* amorphous SiO2 with 4.1 Si-CH3 per nm², etch step (*O)3Si(CH3) + HF(g) + H2O(g) → (*O)3SiF + CH4(g) + H2O(g) (HF replacing CH3, with H2O as the proton's relay), at the Si that starts bonded to O at 1.61, O at 1.64, O at 1.66 and C at 1.84 Å, whose 1.84 Å bond breaks, 1.45 nm² cell: transition-state theory on HSE06-D3(BJ)//r²SCAN+rVV10 with a ωB97M-V cluster correction (remark: r2SCAN+rVV10 missed its lab check on barriers; a lower path may exist; may include the release of crowding strain; one patch of a glass that a learned potential made; one site of one small amorphous model) log base 10 of the per-second reaction rate constant of the adsorbed species at 25 °C -30.2, log base 10 of the per-second reaction rate constant of the adsorbed species at 250 °C -12.3, log base 10 of the per-second reaction rate constant of the adsorbed species at 600 °C -2.8